Computed values

DFT-LDA run on RbCdSb (P4/nmm), +1.2% biaxial strain in the (001) plane finished: strain-induced change in total energy = 1.606 meV/atom, mean in-plane normal stress in the tension-positive convention = 0.649 GPa
GGA-PBE run on Cd₂HgZnSe₄ (Cm), -1% biaxial strain in the (001) plane finished: strain-induced change in total energy = 1.041 meV/atom, mean in-plane normal stress in the tension-positive convention = -0.600 GPa
PET-MAD-S 1.6+D3(BJ) (machine-learned potential) run on 33R-SiC, -1% uniaxial strain along [1-100] finished: strain-induced change in total energy = 1.351 meV/atom, σ (uniaxial, tension positive) = -4.291 GPa
MACE-MPA-0 (machine-learned potential) run on La₄Rh₃ (I-43d), +1.5% biaxial strain in the (110) plane finished: strain-induced change in total energy = 2.657 meV/atom, mean in-plane normal stress in the tension-positive convention = 1.075 GPa
PET-MAD-S 1.6 (machine-learned potential) run on Hg₆Si₂O₇, two-dimensional crystal, -1.2% uniaxial strain along a shortest lattice vector finished: strain-induced change in total energy = 0.254 meV/atom, in-plane uniaxial stress (+ tensile, − compressive) = -0.187 N/m
MACE-MPA-0 (machine-learned potential) run on NbSeTe, two-dimensional crystal, -1% biaxial strain in its plane finished: strain-induced change in total energy = 2.244 meV/atom, mean in-plane stress (σxx + σyy)/2 (negative in compression) = -0.988 N/m
GGA-PBE run on orthorhombic LaScO₃ (Pnma), +2.4% biaxial strain in the (001) plane finished: strain-induced change in total energy = 11.38 meV/atom, mean in-plane normal stress in the tension-positive convention = 5.555 GPa
PBE+D3 run on Cs₂LiBiBr₆ (Fm-3m), -1% uniaxial strain along [111] finished: strain-induced change in total energy = 0.355 meV/atom, σ (uniaxial, tension positive) = -0.320 GPa